formula, symmetry, case, method, electronic permittivity with the gap widened to HSE06's, static permittivity with the gap widened to HSE06's
CuPt-ordered InGaP2, R3m, carriers: electrons, "PBEsol, with the gap widened to HSE06's", 9.4, 12.1